Computed values

Hf2Zr2Ta3NbSn4 (space group C2) by r2SCAN+D3(BJ)-ATM => E_f -0.38 eV/atom
SrOs2O6 (space group P-31m) by DFT (r2SCAN) => E_f -1.57 eV/atom
CoAg3Cu2 (space group P3m1) by PET-OMat-S (machine-learned potential) => E_f 0.20 eV/atom
Po2SO3 (space group Pn-3m) by DFT-PBEsol => E_f -0.41 eV/atom
SrBiAs (space group Cmcm) by DFT (r2SCAN) => E_f -0.81 eV/atom
MgSc5Cu6 (space group Immm) by hybrid DFT (HSE06) => E_f -0.25 eV/atom
HfZr2Ag (space group P4/mmm) by DFT-PBEsol => E_f -0.10 eV/atom
YbCd2 (space group P63/mmc) by DFT-PBEsol => E_f -0.33 eV/atom
Fe6BSi2 (space group P-62m) by DFT (r2SCAN) => E_f -0.27 eV/atom
beryllium diphosphide (BeP2) (space group P2_1/c) by DFT (r2SCAN) => E_f -0.40 eV/atom
Li2CaY3S6 (space group C2/m) by SG4 => E_f -1.92 eV/atom
SnGe6Se2S3Te2 (space group Imm2) by DFT-PBEsol => E_f -0.19 eV/atom